DFT (PBEsol) predicts that the TiNb3 (1 1 0) surface (space group Fm-3m, cubic) (4.6 Å film) has a mean density of states in a window of roughly ±0.2 eV centred on E_F of 1.529 states/eV per atom. hybrid DFT (HSE06) gives the Pd4AuIn (0 1 0) surface (space group C2/m, monoclinic) (3.9 Å film) a mean density of states in a window of roughly ±0.2 eV centred on E_F of 0.380 states/eV per atom. HISS gives NbRuNiAl (space group F-43m, cubic) a mean density of states in a window of roughly ±0.2 eV centred on E_F of 0.627 states/eV per atom and a mean magnitude of the group velocity on the Fermi surface of 4.245 10⁵ m/s. DFT (r2SCAN) predicts that Sc4SnBiN2 (space group P-6m2) has a mean density of states in a window of roughly ±0.2 eV centred on E_F of 0.453 states/eV per atom. hybrid DFT (HSE06) predicts that the La6BiSe5 (0 1 0) surface (space group C2/m, monoclinic) (6.5 Å film) has a mean density of states in a window of roughly ±0.2 eV centred on E_F of 0.447 states/eV per atom. DFT (PBEsol) predicts that the In8Sn3 (1 0 0) surface (space group C2/m, monoclinic) (10.2 Å film) has a mean density of states in a window of roughly ±0.2 eV centred on E_F of 0.455 states/eV per atom. WC gives the Hf2In5 (1 0 0) surface (space group P4/mbm, tetragonal) (5.1 Å film) a mean density of states in a window of roughly ±0.2 eV centred on E_F of 0.806 states/eV per atom. DFT (PBEsol) predicts that the Rh3NiGa2 (1 1 0) surface (space group P4/mmm, tetragonal) (8.4 Å film) has a mean density of states in a window of roughly ±0.2 eV centred on E_F of 0.958 states/eV per atom and a largest atomic spin magnetic moment of 0.764 μB. DFT (PBEsol) gives the Pt3S2Se2Te2 (0 1 0) surface (space group Cm, monoclinic) (5.8 Å film) a mean density of states in a window of roughly ±0.2 eV centred on E_F of 0.380 states/eV per atom. hybrid DFT (HSE06) predicts that the (110) surface of ZrNiB4 (space group Cmmm) (11.2 Å film) has a mean density of states in a window of roughly ±0.2 eV centred on E_F of 0.232 states/eV per atom. hybrid DFT (HSE06) predicts that the Mg3RhCu2 (1 1 0) surface (space group P4/mmm, tetragonal) (4.4 Å film) has a mean density of states in a window of roughly ±0.2 eV centred on E_F of 0.433 states/eV per atom. MS-B86bl predicts that the Ti3Ga (1 0 0) surface (space group Pmmn, orthorhombic) (4.6 Å film) has a mean density of states in a window of roughly ±0.2 eV centred on E_F of 1.629 states/eV per atom. MS-B86bl predicts that Sc3CoCu2 (space group P4/mmm, tetragonal) has a mean density of states in a window of roughly ±0.2 eV centred on E_F of 0.626 states/eV per atom, a spin polarization P close to the Fermi level of 10.80 % and a largest atomic spin magnetic moment of 1.132 μB. r2SCAN+SOC gives the LaRhPdGa2 (1 0 0) surface (space group P4/nmm, tetragonal) (8.7 Å film) a mean density of states in a window of roughly ±0.2 eV centred on E_F of 0.706 states/eV per atom. r2SCAN+rVV10 predicts that the (11-20) surface of Mn4AuC2As (space group P-6m2) (5.9 Å film) has a mean density of states in a window of roughly ±0.2 eV centred on E_F of 0.483 states/eV per atom, a spin polarization P close to the Fermi level of -11.57 % and a largest atomic spin magnetic moment of 3.488 μB. DFT (PBEsol) predicts that the BaPt2GeBi (1 0 0) surface (space group P21/m, monoclinic) (14.3 Å film) has a mean density of states in a window of roughly ±0.2 eV centred on E_F of 0.523 states/eV per atom. r2SCAN+SOC predicts that the Ca5LaN4 (0 1 0) surface (space group C2/m, monoclinic) (5.4 Å film) has a mean density of states in a window of roughly ±0.2 eV centred on E_F of 0.297 states/eV per atom. DFT (r2SCAN) predicts that the MgSc3In (0 0 1) surface (space group Cmcm, orthorhombic) (9.3 Å film) has a mean density of states in a window of roughly ±0.2 eV centred on E_F of 1.154 states/eV per atom. DFT (r2SCAN) predicts that the RuCo3Cu (11-20) surface (space group R3m, rhombohedral) (7.6 Å film) has a mean density of states in a window of roughly ±0.2 eV centred on E_F of 0.828 states/eV per atom, a spin polarization P close to the Fermi level of -42.95 % and a largest atomic spin magnetic moment of 2.020 μB. hybrid DFT (HSE06) predicts that the (100) surface of Nb4W5 (space group I4/mmm) (19.2 Å film) has a mean density of states in a window of roughly ±0.2 eV centred on E_F of 0.526 states/eV per atom. DFT (LDA) gives the Mg3TiRh4 (10-10) surface (space group R-3m, rhombohedral) (3.8 Å film) (remark: doubtful) a mean density of states in a window of roughly ±0.2 eV centred on E_F of 0.719 states/eV per atom. hybrid DFT (HSE06) gives the RhCu2 (0001) surface (space group P-3m1, trigonal) (18.8 Å film) a mean density of states in a window of roughly ±0.2 eV centred on E_F of 0.506 states/eV per atom. HISS predicts that the Pd2Ni (0 1 0) surface (space group Immm, orthorhombic) (9.2 Å film) has a mean density of states in a window of roughly ±0.2 eV centred on E_F of 0.299 states/eV per atom and a spin polarization P close to the Fermi level of -28.93 %. HSE12 gives the TiTa2NbMo4 (11-20) surface (space group R-3m, rhombohedral) (9.0 Å film) a mean density of states in a window of roughly ±0.2 eV centred on E_F of 0.565 states/eV per atom. DFT (PBEsol) gives the YPt3P (1 0 0) surface (space group I4mm, tetragonal) (5.9 Å film) a mean density of states in a window of roughly ±0.2 eV centred on E_F of 0.684 states/eV per atom. DFT (r2SCAN) gives the (10-10) surface of Fe2Si (space group P-62m) (11.1 Å film) a mean density of states in a window of roughly ±0.2 eV centred on E_F of 0.519 states/eV per atom, a spin polarization P close to the Fermi level of -43.44 % and a largest atomic spin magnetic moment of 2.762 μB. MS-PBEl gives the (110) surface of BaYPt2 (space group P4/mmm) (5.0 Å film) (remark: doubtful) a mean density of states in a window of roughly ±0.2 eV centred on E_F of 0.493 states/eV per atom. DFT (r2SCAN) predicts that the Hf3NbAl2C2 (11-20) surface (space group P3m1, trigonal) (4.8 Å film) has a mean density of states in a window of roughly ±0.2 eV centred on E_F of 0.691 states/eV per atom. DFT (PBEsol) predicts that the Pt3Ni (11-20) surface (space group R-3m, rhombohedral) (4.1 Å film) has a mean density of states in a window of roughly ±0.2 eV centred on E_F of 1.822 states/eV per atom, a spin polarization P close to the Fermi level of -54.22 % and a largest atomic spin magnetic moment of 0.979 μB. DFT (PBEsol) gives the Ti3Zn2Ga (1 0 0) surface (space group Cmmm, orthorhombic) (4.0 Å film) a mean density of states in a window of roughly ±0.2 eV centred on E_F of 2.119 states/eV per atom. DFT (LDA) gives MgRuIrGe (space group F-43m, cubic) a mean density of states in a window of roughly ±0.2 eV centred on E_F of 0.405 states/eV per atom and a mean magnitude of the group velocity on the Fermi surface of 6.282 10⁵ m/s. DFT (r2SCAN) predicts that the (10-10) surface of HfMo2N3 (space group P6322) (4.3 Å film) has a mean density of states in a window of roughly ±0.2 eV centred on E_F of 0.583 states/eV per atom.